transition-state theory on rev-vdW-DF2//r²SCAN+rVV10 gives the reaction [C2H3O2]* + Ru(PhEt)(Et-chd) → [C2H3O2]Ru(PhEt)* + Et-chd (Ru(PhEt)(Et-chd) = (1-ethyl-1,4-cyclohexadiene)(ethylbenzene)ruthenium) at a full inhibitor layer of acetic acid (bound by AcOH → C2H3O2* + ½ H2; 6.7 per nm²), less one molecule per cell, on clean Cu(111) (1.48 nm² supercell, gas pressure 10 Pa) (remark: not checked against measurements; from a constrained structure, not a true saddle; the products lie above the transition state; with estimated vibrations) a log10 of the site-normalized net reaction rate in s⁻¹ at 150 °C, with competing channels neglected of -15.8, a log10 of the site-normalized net reaction rate in s⁻¹ at 250 °C, with competing channels neglected of -12.0 and a log10 of the site-normalized net reaction rate in s⁻¹ at 350 °C, with competing channels neglected of -9.4. transition-state theory on r²SCAN+rVV10 gives the reaction O-H* + Hf(NMe2)4 → O-Hf(NMe2)3* + HNMe2 (Hf(NMe2)4 = tetrakis(dimethylamido)hafnium) at a full inhibitor layer of (3-aminopropyl)triethoxysilane (bound by APTES + H* → SiC7H18NO2* + C2H6O; 1.7 per nm²) on amorphous HfO2 with 6.7 OH/nm² (1.19 nm² supercell, gas pressure 10 Pa) (remark: not checked against measurements; from a constrained structure, not a true saddle; one patch of a glass that a learned potential made; the separated products may be too high; the true top may be higher; with estimated vibrations) a log10 of the site-normalized net reaction rate in s⁻¹ at 150 °C, with competing channels neglected of -14.0, a log10 of the site-normalized net reaction rate in s⁻¹ at 250 °C, with competing channels neglected of -12.4 and a log10 of the site-normalized net reaction rate in s⁻¹ at 350 °C, with competing channels neglected of -11.2. transition-state theory on r²SCAN+rVV10 predicts that the reaction [C2H5S]* + Ru(tmm)(CO)3 → [C2H5S]Ru(tmm)(CO)2* + CO (Ru(tmm)(CO)3 = tricarbonyl(trimethylenemethane)ruthenium) at a full inhibitor layer of diethyl disulfide (bound by Et2S2 → 2 C2H5S*; 2.5 per nm²) on bare Ru(0001) (1.57 nm² cell, gas at 10 Pa) (remark: not checked against measurements; from a constrained structure, not a true saddle; the final products' energy is unknown; with estimated vibrations) has a log10 of the site-normalized net reaction rate in s⁻¹ at 150 °C, with competing channels neglected of -34.7, a log10 of the site-normalized net reaction rate in s⁻¹ at 250 °C, with competing channels neglected of -28.3 and a log10 of the site-normalized net reaction rate in s⁻¹ at 350 °C, with competing channels neglected of -24.0. transition-state theory on rev-vdW-DF2//r²SCAN+rVV10 gives the reaction O-H* + RuO4 → O-RuO3(OH)* at a full inhibitor layer of (dimethylamino)dimethyl(octyl)silane (bound by SiMe2(nOct)(NMe2) + H* → SiC10H23* + C2H7N; 2.8 per nm²) on amorphous SiO2 with 4.1 OH/nm² (1.45 nm² supercell, gas pressure 10 Pa) (remark: not checked against measurements; an unconfirmed saddle; one patch of a glass that a learned potential made; the product can fall back, so it assumes a further step that takes 1 s; the slab has a lower form; with estimated vibrations) a log10 of the site-normalized net reaction rate in s⁻¹ at 150 °C, with competing channels neglected of -30.4, a log10 of the site-normalized net reaction rate in s⁻¹ at 250 °C, with competing channels neglected of -26.9 and a log10 of the site-normalized net reaction rate in s⁻¹ at 350 °C, with competing channels neglected of -24.5. transition-state theory on r²SCAN+rVV10 predicts that the reaction MoCp2H2 → C10H11Mo* + H* (by C-H scission; MoCp2H2 = bis(cyclopentadienyl)dihydridomolybdenum) at a full inhibitor layer of bis(dimethylamino)dimethylsilane (bound by SiMe2(NMe2)2 → SiC4H12N* + C2H6N*; 1.3 per nm²) on clean W(110) (1.48 nm² supercell, gas pressure 10 Pa) (remark: not checked against measurements; an unconfirmed saddle; assumes that the H is carried off; other bonds change too; the inhibitors move aside, over an unknown barrier; the top may be a constrained point on the way into the layer; with estimated vibrations) has a log10 of the site-normalized net reaction rate in s⁻¹ at 150 °C, with competing channels neglected of -1.7, a log10 of the site-normalized net reaction rate in s⁻¹ at 250 °C, with competing channels neglected of -1.6 and a log10 of the site-normalized net reaction rate in s⁻¹ at 350 °C, with competing channels neglected of -1.4. transition-state theory on rev-vdW-DF2//r²SCAN+rVV10 gives the reaction C4H11OSi* → CH3* + C3H8OSi* at a full inhibitor layer of methoxytrimethylsilane (bound by SiMe3(OMe) → SiC4H11O* + ½ H2; 2.6 per nm²) on clean Mo(110) (1.54 nm² periodic slab model) (remark: r2SCAN+rVV10 missed its lab check on layers' densities and losses; a higher saddle may lie on the way; faster ways of decomposing weren't searched; other bonds change too; the product can fall back, so it assumes a further step that takes 1 s; the products may lie far above their lowest places; with estimated vibrations) a log10 of the site-normalized net reaction rate in s⁻¹ at 150 °C, with competing channels neglected of -0.2, a log10 of the site-normalized net reaction rate in s⁻¹ at 250 °C, with competing channels neglected of -0.2, a log10 of the site-normalized net reaction rate in s⁻¹ at 350 °C, with competing channels neglected of -0.3 and a log10 of the site-normalized net reaction rate in s⁻¹ at 450 °C, with competing channels neglected of -0.3. transition-state theory on rev-vdW-DF2//r²SCAN+rVV10 gives the reaction C4H7O2* + H2 → nPrCOOH + H* at a full inhibitor layer of butanoic acid (bound by nPrCOOH → C4H7O2* + ½ H2; 5.6 per nm²) on clean TiN(100) surface (1.78 nm² supercell, gas pressure 10 Pa) (remark: r2SCAN+rVV10 missed its lab check on layers' densities and losses; other bonds change too; the loss may only thin the layer) a log10 of the site-normalized net reaction rate in s⁻¹ at 150 °C, with competing channels neglected of -27.2, a log10 of the site-normalized net reaction rate in s⁻¹ at 250 °C, with competing channels neglected of -21.4, a log10 of the site-normalized net reaction rate in s⁻¹ at 350 °C, with competing channels neglected of -17.4 and a log10 of the site-normalized net reaction rate in s⁻¹ at 450 °C, with competing channels neglected of -14.6.